DFT results

1. thermal ALD of Ru on Ru(0001) from Ru(cymene)(chd), then O2, then NH3, doses: 10 Pa for 2 s then 100 Pa for 10 s then 100 Pa for 10 s, with 5 s purges, chd: 1,3-cyclohexadiene, cymene: p-cymene: a mean-field microkinetic model on r2SCAN+rVV10//rev-vdW-DF2 (worse than guessing on published processes) (remark: this model missed its lab check; the model has no sink for the precursor's carbon, so any that stays limits growth; no sign that the precursor is stable) upper bound of the ALD temperature window, 50–400 °C scan 400 °C